DFT results

olivine-type Mg₂S₄Si (T/K = 600) was studied in r2SCAN, where its lattice thermal conductivity within one 100 nm grain (a) equals 1.5 W/(m K), its lattice thermal conductivity within one 100 nm grain (b) equals 1.9 W/(m K) and its lattice thermal conductivity within one 100 nm grain (c) equals 2.8 W/(m K).
FeBO3 in Pnma (at 600 K) was studied in r2SCAN+U, where its lattice thermal conductivity within one 100 nm grain (a) equals 4.5 W/(m K), its lattice thermal conductivity within one 100 nm grain (b) equals 4.7 W/(m K) and its lattice thermal conductivity within one 100 nm grain (c) equals 4.2 W/(m K).
Within r2SCAN+rVV10, MnRb₂Te₂ in Ibam (T/K = 300) is found to have a lattice thermal conductivity within one 100 nm grain (a) of 0.52 W/(m K), a lattice thermal conductivity within one 100 nm grain (b) of 0.47 W/(m K) and a lattice thermal conductivity within one 100 nm grain (c) of 1.0 W/(m K).
N₂S₃Sc₄ in C2/m (T/K = 300) was studied in r2SCAN, where its lattice thermal conductivity within one 100 nm grain (a) equals 4.6 W/(m K), its lattice thermal conductivity within one 100 nm grain (b) equals 9.0 W/(m K) and its lattice thermal conductivity within one 100 nm grain (c) equals 4.6 W/(m K).